Computed values

1. AlN(0001), with NH2 on three in four of the top Al atoms and NH3 on the rest, carrying the product of Mo(CO)6 → Mo(CO)5* + CO, reaction Mo(CO)5* + H2 → Mo(CO)4(H2)* + CO, lateral cell area: 1.00 nm²: r2SCAN+rVV10 (remark: the polar slab has an unscreened field) Mo–H bond length of the newly formed bond in the product 1.99 Å